Computed values

GGA-PBEsol predicts that tetragonal Fe4ScAs2 (P42/mnm, No. 136) has an electronic density of states near the Fermi level (within about 0.4 eV) of 0.999 states/eV per atom, a spin polarization ratio near the Fermi energy of 3.14 %, a modulus of rigidity (Hill average) of 78.64 GPa, an E_VRH of 204.7 GPa, an elastic stiffness constant C11 of 267.6 GPa and an elastic stiffness constant C12 of 151.3 GPa.

GGA-PBEsol gives tetragonal PdMg2H4 (I4/mmm, No. 139) (remark: doubtful: it relaxed to a cell whose proportions differ from the given one's by over 8%) an electronic density of states near the Fermi level (within about 0.4 eV) of 0.108 states/eV per atom.

HSE predicts that neutral interstitial Al in orthorhombic Al3Cu2NiScY2 (Amm2, No. 38) (36-atom simulation cell) has an electronic density of states near the Fermi level (within about 0.4 eV) of 0.465 states/eV per atom.

LDA gives CaScAu4Al2 (R-3m) an electronic density of states near the Fermi level (within about 0.4 eV) of 0.400 states/eV per atom.

GGA-PBEsol gives neutral C at an interstitial site in cubic Pt12W (Im-3, No. 204) (26-atom simulation cell) an electronic density of states near the Fermi level (within about 0.4 eV) of 0.968 states/eV per atom.

HSE12s gives a neutral vacancy on the Al sublattice in trigonal Al2GdSi2 (P-3m1, No. 164) (30-atom simulation cell) an electronic density of states near the Fermi level (within about 0.4 eV) of 0.204 states/eV per atom, a spin polarization ratio near the Fermi energy of 15.71 %, a total magnetization of the cell of 42.84 μ_B and a largest atomic spin magnetic moment of 7.125 μ_B.

rVV10 predicts that Cl substituting for Se in tetragonal MnSe (manganese selenide) (P4/nmm, No. 129) (substituted fraction x = 1/16) (remark: doubtful: it relaxed to a cell whose proportions differ from the given one's by over 8%) has an electronic density of states near the Fermi level (within about 0.4 eV) of 0.615 states/eV per atom, a total magnetization of the cell of 0.000 μ_B and a largest atomic spin magnetic moment of 3.689 μ_B.

r2SCAN+SOC predicts that tetragonal CoRu3WSi5 (P4mm, No. 99) has an electronic density of states near the Fermi level (within about 0.4 eV) of 0.438 states/eV per atom.

rMS-RPBEl gives trigonal Ag3Au2Mg4 (P-3m1, No. 164) an electronic density of states near the Fermi level (within about 0.4 eV) of 0.266 states/eV per atom.

r²SCAN predicts that neutral F at an interstitial site in orthorhombic GeSi7C7Sn (Pmm2, No. 25) (32-atom simulation cell) has an electronic density of states near the Fermi level (within about 0.4 eV) of 0.051 states/eV per atom.

SCAN+rVV10 gives Ti2NbIn (P4/mmm) an electronic density of states near the Fermi level (within about 0.4 eV) of 1.016 states/eV per atom.

LDA predicts that a neutral vacancy on the Au sublattice (next to 6 Au, 4 Cu and 2 Ga) in triclinic Ga2Cu3Au6 (P-1, No. 2) (33-atom simulation cell) has an electronic density of states near the Fermi level (within about 0.4 eV) of 0.292 states/eV per atom.

LDA predicts that tetragonal W5Ta4 (I4/mmm, No. 139) has an electronic density of states near the Fermi level (within about 0.4 eV) of 0.652 states/eV per atom.

HSE predicts that tetragonal Ga4Cu3Sr2Ge (P-4m2, No. 115) has an electronic density of states near the Fermi level (within about 0.4 eV) of 0.334 states/eV per atom.

r2SCAN+rVV10 predicts that Ir substituting for Co (site 2 of 8) in trigonal Pd3Co4 (P3m1, No. 156) (12.5% Ir substitution) has an electronic density of states near the Fermi level (within about 0.4 eV) of 0.891 states/eV per atom, a spin polarization ratio near the Fermi energy of -62.47 %, a total magnetization of the cell of 16.79 μ_B and a largest atomic spin magnetic moment of 2.252 μ_B.

SOGGA predicts that Li substituting for Au in Au (Fm-3m) (1 in 27) (remark: doubtful) has an electronic density of states near the Fermi level (within about 0.4 eV) of 0.290 states/eV per atom.